Simulation summary

Compound & System & Theory & Remark & Migration barrier of the pair of substitutional Al and a vacancy on Cu sites (along [-101]) [eV] & Migration barrier of the pair of substitutional Al and a vacancy on Cu sites (along [1-21]) [eV] \\
\hline
Al diffusion along the coincidence interface of Cu(111) with Si-terminated 3C-SiC(111) & matched at 13:9 surface cells, rotated by 13.9°, SiC strained by -1.4% and -1.4% & RPBE & the same calculation in r2SCAN missed its lab check; an idealized interface & 0.69 & 0.69 \\